Computed values

Mg3WN4 (Pmn21) by time-dependent r2SCAN -> main EELS peak energy (TDDFT) 19.3 eV
CoCuAl3 (P3m1), wavelength: 633, thickness: 10 by r2SCAN, for the best-conducting or the mean polarisation (remark: above a zero of ε1 at 1.65 eV that is too damped to count) -> energy of the first plasmon for the polarisation of highest conductivity or averaged over polarisations 17.04 eV
Cu3TaSe3S (R3m) by DFT (r2SCAN) -> formation energy from the elements -0.63 eV atom⁻¹
HfTe5 (Cmcm) by rev-vdW-DF2 -> formation energy from the elements -0.42 eV atom⁻¹